compound	space group	system	method	remark	result
TaW2	P2_1/m	-	AM05	-	density of states within about 0.4 eV of the Fermi level 0.473 states/eV per atom
BaPt2P2	I4/mmm	neutral P-on-Pt antisite, 25-atom cell	r²SCAN	-	mean outward shift of the defect site's first shell of neighbours 0.014 Å; largest shift of a host atom 0.085 Å
CsLiPbSe2	-	(001) thin film, about 10 Å thick (on the ordered crystal's own axes), with Tl for the outermost Cs	HSE06	-	ionization potential 4.99 eV
NaMoO3F	P21/m	(010) surface, 3.7 Å film	LDA	doubtful: it includes the strain energy of another functional's geometry	surface energy 0.42 J/m2